First-principles data

hafnon (hafnium silicate), phosphorus–vacancy complex (P$_{\mathrm{Si}}$–V$_{\mathrm{O}}$), C1-symmetric defect with net charge -3 / HSE06 at r²SCAN's lattice / P–O bond length at the defect: 1.703 angstrom